Computed values

compound  symmetry  method  result
ordered HfIn$_{0.5}$Al$_{0.5}$  P4/mmm, no. 123  r²SCAN  mean atoms-in-molecules (AIM) basin volume for Hf 18.3 Å³; mean atoms-in-molecules (AIM) basin volume for In 24.3 Å³; mean atoms-in-molecules (AIM) basin volume for Al 18.9 Å³
LaFeIn5  P4/mmm  r²SCAN  La 5d electron count per atom (filled states) 2.5; occupied La 5d band centre relative to E$_F$ -2.28 eV; La 4f electron count per atom (filled states) 0.1; occupied La 4f band centre relative to E$_F$ -1.27 eV; Fe 3d electron count per atom (filled states) 6.7; occupied Fe 3d band centre relative to E$_F$ -2.57 eV
Mn$_2$V$_3$O$_8$  C2/m, no. 12  r2SCAN+U  computed E$_{gap}$ 0.96 eV
LaPtGa$_2$Al$_4$  P4/mmm, no. 123  r²SCAN  λ at the reflectance dip 460 nm; reflectivity at the dip wavelength 50 %
Rb$_3$CdCr$_2$Cl$_9$  P-3m1, no. 164  r2SCAN+U+rVV10  local magnetic moment on Cr 3.54 μ_B
BaZn3ScGaO7  P63mc  r²SCAN  ab-plane effective electron mass 0.35 m_e; electron mass parallel to the c-axis 0.36 m_e
ZrB$_{12}$H$_{12}$  C2/c, no. 15  r²SCAN  closest B–H contact distance 1.19 Å; closest Zr–H contact distance 2.15 Å
C$_4$H$_9$B$_5$La$_2$O$_{15}$  Cc, no. 9  r2SCAN+rVV10  formation energy from the elements -1.92 eV atom⁻¹
ScRuSi  Pnma  r²SCAN  average interband dielectric loss factor ε″ over the 800–2500 nm band 26
UCo$_4$B  P6/mmm, no. 191  r²SCAN  formation energy from the elements -0.20 eV atom⁻¹
Zr10RhSb5  I422  r²SCAN  Sb 5p electron count per atom (filled states) 3.6; occupied Sb 5p band centre relative to E$_F$ -3.73 eV
SrMgInSn$_2$  I-4m2, no. 119  r²SCAN  R at λ = 450 nm 57 %; R at λ = 550 nm 55 %; R at λ = 633 nm 53 %; R at λ = 650 nm 53 %